With HSE, we obtain for a near-interface P_Si defect on a Si DB site (three N neighbors) in the SiO2/Si3N4 stack (6.8 Å deep in a-Si3N4, measured from interface 1) (remark: one site in one model; a metastable level; this method missed its lab check) a trap energy E_T − E_V for the +2/+1 transition, with respect to the a-Si3N4 valence band of 2.08 eV, a trap energy E_T − E_V for the +1/0 transition, with respect to the a-Si3N4 valence band of 1.17 eV and a trap energy E_T − E_V for the -1/-2 transition, with respect to the a-Si3N4 valence band of 3.02 eV.